Relaxed structures from a DFT study of Bi on C's site in SiC (P63mc)

They can include metastable forms and reference structures, such as a clean host or a free molecule. Learned potentials proposed many of the starting structures, and made any amorphous part.

A periodic cell (BiC47Si48, charge +5), relaxed in DD-RSH-CAM with forces of up to 0.20 eV/Å left:
96
Lattice="0 0 10.0772 9.2335 5.3309 0 0 10.6619 0" pbc="T T T"
Si 0.001 5.332 0
Si 6.155 5.329 0.003
Si 3.092 5.351 0.002
Si 1.548 7.977 0.01
Si 4.596 7.999 0.009
Si 3.08 10.661 -0.001
Si 6.145 10.678 0.008
Si 4.642 13.328 0.002
Si 7.688 13.307 0.011
C 1.614 2.709 1.762
C 7.649 8.027 1.791
C 0.004 10.609 1.798
Si 0.026 1.798 1.94
C 4.631 2.674 1.889
C 0.003 5.326 1.898
C 3.094 5.339 1.889
C 6.165 5.335 1.901
C 1.54 7.989 1.894
C 4.613 8.004 1.894
C 3.076 10.666 1.897
C 6.149 10.665 1.893
C 7.699 13.319 1.896
Si 3.093 1.786 2.46
Si 4.625 4.447 2.502
Si 1.556 4.451 2.462
Si 0.002 7.103 2.509
Si 3.08 7.114 2.492
Si 6.149 7.115 2.476
Si 1.54 9.765 2.475
Si 4.613 9.777 2.507
Si 7.687 9.778 2.473
Si 6.161 12.436 2.493
Si 7.698 15.093 2.479
Bi 0.012 1.773 4.325
C 1.528 4.44 4.392
C 4.625 4.447 4.406
C 3.069 7.119 4.39
C 6.148 7.102 4.401
C 1.543 9.785 4.398
C 4.606 9.773 4.409
C 7.709 9.764 4.398
C 3.065 12.425 4.39
C 6.158 12.422 4.39
C 9.227 12.428 4.41
C 7.685 15.093 4.404
Si 3.136 5.38 5.049
Si 4.687 13.353 5.05
Si 6.145 5.322 5.069
Si 1.534 7.923 5.064
Si 4.545 8.022 5.056
Si 3.083 10.652 5.071
Si 6.086 10.697 5.064
Si 9.229 10.672 5.071
Si 7.681 13.254 5.056
Si 2.059 2.966 5.306
Si 7.227 8.256 5.304
Si 9.225 15.466 5.308
C 3.081 5.336 6.916
C 6.148 5.324 6.93
C 1.536 7.987 6.93
C 4.604 7.998 6.926
C 3.082 10.656 6.931
C 6.147 10.661 6.929
C 9.232 10.666 6.93
C 4.623 13.325 6.916
C 7.692 13.313 6.927
C 1.542 2.666 6.994
C 7.654 8.014 7.032
C 9.23 15.94 7.04
Si 3.169 3.605 7.62
Si 1.541 6.211 7.579
Si 4.623 6.23 7.578
Si 7.658 6.195 7.595
Si 3.066 8.88 7.58
Si 6.079 8.923 7.634
Si 9.223 8.924 7.588
Si 1.569 11.519 7.588
Si 7.686 11.541 7.58
Si 4.611 11.554 7.579
Si 9.23 14.128 7.639
Si 6.17 14.212 7.578
C 0.003 3.557 9.448
C 3.129 3.582 9.449
C 1.545 11.551 9.449
C 1.545 6.209 9.459
C 4.626 6.229 9.458
C 7.692 6.218 9.454
C 0.001 8.829 9.474
C 3.067 8.886 9.461
C 6.109 8.911 9.47
C 7.692 11.539 9.461
C 4.612 11.559 9.459
C 6.17 14.217 9.459
Si 1.591 2.695 9.977
Si 7.651 8.02 9.992
Si 0 10.613 9.994

A periodic cell (BiC47Si48, charge +4, net moment 1 μB), relaxed in DD-RSH-CAM:
96
Lattice="0 0 10.0772 9.2335 5.3309 0 0 10.6619 0" pbc="T T T"
Si 3.096 5.349 0.001
Si 6.157 5.33 0.001
Si 1.548 7.979 0.007
Si 4.599 8.001 0.005
Si 6.147 10.677 0.006
Si 4.642 13.333 0.001
Si 7.691 13.308 0.007
C 1.612 2.707 1.77
C 7.649 8.024 1.788
C 0.001 10.608 1.792
C 0.005 5.325 1.895
C 3.095 5.342 1.886
C 6.166 5.335 1.898
C 1.54 7.991 1.893
C 4.613 8.005 1.889
C 3.076 10.668 1.894
C 6.152 10.663 1.892
C 4.635 13.335 1.886
C 7.699 13.317 1.89
Si 0.025 1.793 1.958
Si 4.625 4.447 2.506
Si 1.561 4.456 2.475
Si 0.001 7.102 2.508
Si 3.08 7.115 2.497
Si 6.146 7.114 2.482
Si 1.538 9.77 2.474
Si 4.612 9.777 2.506
Si 7.691 9.773 2.472
Si 3.099 12.45 2.473
Si 6.162 12.435 2.497
Si 7.695 15.089 2.485
Bi 0.004 1.773 4.337
C 4.623 4.446 4.405
C 1.571 4.494 4.397
C 3.067 7.13 4.391
C 6.102 7.101 4.403
C 1.531 9.796 4.398
C 4.6 9.773 4.407
C 7.713 9.751 4.397
C 3.128 12.439 4.396
C 6.163 12.412 4.391
C 9.225 12.424 4.409
C 7.657 15.047 4.405
Si 3.124 5.383 5.044
Si 4.68 13.342 5.045
Si 0.012 5.332 5.062
Si 6.137 5.317 5.061
Si 1.528 7.932 5.058
Si 4.537 8.021 5.052
Si 3.08 10.671 5.062
Si 6.089 10.689 5.058
Si 7.674 13.246 5.051
Si 1.973 2.923 5.245
Si 7.226 8.223 5.284
Si 9.188 15.486 5.283
C 0.003 5.332 6.926
C 3.088 5.343 6.918
C 6.151 5.327 6.927
C 1.538 7.988 6.927
C 4.604 8.001 6.926
C 3.081 10.661 6.926
C 6.15 10.662 6.926
C 4.632 13.328 6.918
C 7.693 13.31 6.926
C 1.577 2.686 7.003
C 7.656 8.013 7.023
C 9.229 15.941 7.029
Si 0.004 3.585 7.575
Si 3.155 3.597 7.607
Si 1.548 6.209 7.573
Si 4.623 6.229 7.573
Si 7.662 6.197 7.586
Si 3.067 8.886 7.574
Si 6.084 8.923 7.626
Si 1.567 11.534 7.575
Si 7.692 11.538 7.574
Si 4.612 11.56 7.572
Si 9.232 14.132 7.628
Si 6.169 14.212 7.573
C 0.006 3.557 9.442
C 3.134 3.585 9.448
C 7.693 6.217 9.448
C 1.546 11.552 9.443
C 1.548 6.211 9.457
C 4.629 6.232 9.456
C 0.003 8.831 9.466
C 3.069 8.887 9.458
C 6.114 8.911 9.463
C 7.694 11.539 9.458
C 4.615 11.56 9.457
C 6.174 14.218 9.457
Si 1.595 2.697 9.983
Si 7.655 8.019 9.99
Si 0.001 10.614 9.992
Si 0.004 5.331 10.074
Si 3.08 10.663 10.073
